monoclinic VNbO$_4$ (P2$_1$/c) (ferromagnetic configuration) was studied in DFT (PBE), where its E$_f$ equals -2.5 eV atom⁻¹.
CuGeO2 (P4/nmm) was studied in rev-vdW-DF2, where its E$_f$ equals -0.9 eV atom⁻¹.
Within PBE+D3(BJ), Cs2Pb2Cl3Br3 (P-4m2) (remark: doubtful: it includes the strain energy of another functional's geometry) is found to have an E$_f$ of -1.6 eV atom⁻¹.
tetragonal Ba$_3$ZrSn$_2$O$_9$ (P4/mmm) was studied in DFT (PBEsol), where its E$_f$ equals -2.7 eV atom⁻¹.